First-principles data

When NaScPuCl6 (P-31c) is calculated with r2SCAN+rVV10 shifted to the HSE06 gap, the refractive index at long wavelengths is 2.23, the electronic permittivity is 4.96, the refractive index at 589 nm is 1.74, the birefringence at long wavelengths is 0.933, the birefringence at 589 nm is 0.829 and the onset of direct absorption at 1 per μm is 1.07 eV.
When La2MgInN (P4/mmm) is calculated with DFT-r2SCAN, the electrons per atom (filled shells, La 5d) is 2.0, the band centre from the Fermi level (filled shells, La 5d) is -2.07 eV, the electrons per atom (filled shells, La 4f) is 0.2, the band centre from the Fermi level (filled shells, La 4f) is -1.77 eV, the electrons per atom (filled shells, In 5s) is 1.2 and the band centre from the Fermi level (filled shells, In 5s) is -5.24 eV.
When Sc4InGeC2 (P-6m2) is calculated with DFT-r2SCAN, the states at the Fermi level is 0.26 per eV per atom.
When Zr5Ni (P4/mmm) is calculated with DFT-r2SCAN, the resistivity times mean free path along worst axis is 26.0 ×10⁻¹⁶ Ω m².
When LaIrPd (Imma) is calculated with DFT-r2SCAN, the elastic constant (C11) is 189 GPa, the elastic constant (C12) is 113 GPa, the elastic constant (C13) is 131 GPa, the elastic constant (C22) is 237 GPa, the elastic constant (C23) is 124 GPa and the elastic constant (C33) is 190 GPa.
We ran DFT-r2SCAN on Zr6MoSb2 (P-62m) and found that its shear modulus is 49.9 GPa, its Young's modulus is 131 GPa, its Poisson ratio is 0.31, its density is 7.43 g/cm³, its hydrostatic bulk modulus is 115 GPa and its universal anisotropy index is 0.56.
When CsLaMgSe3 (Cmcm) is calculated with r2SCAN+rVV10, the distance to the next valence band is 0.00 eV.
We ran DFT-r2SCAN on La3RhCu (P21/c) and found that its states at the Fermi level per eV per atom of its element (La 5d) is 0.96, its states at the Fermi level per eV per atom of its element (La 4f) is 0.092, its states at the Fermi level per eV per atom of its element (Rh 4d) is 0.18 and its states at the Fermi level per eV per atom of its element (Cu 3d) is 0.070.
We ran r2SCAN+U on NaCo2CrF8 (Cmmm) and found that its nearest neighbours (Cr–F) is 1.91 Å, its nearest neighbours (Co–F) is 2.01 Å and its nearest neighbours (Na–F) is 2.13 Å.
When CrNi12Si3 (P4/mmm) is calculated with DFT-r2SCAN, the net moment is 0.11 μB/atom.
When silver metaphosphate (P21/c) is calculated with r2SCAN + SOC, the valence spin splitting is 0.00 meV, the valence spin splitting coefficient α is 0.00 eV Å, the conduction spin splitting is 0.00 meV and the conduction spin splitting coefficient α is 0.00 eV Å.
We ran r2SCAN + SOC on TlFe2S3 (P21/m) and found that its magnetic anisotropy constant is 0.11 MJ/m³ and its magnetic anisotropy energy is 0.048 meV per magnetic atom.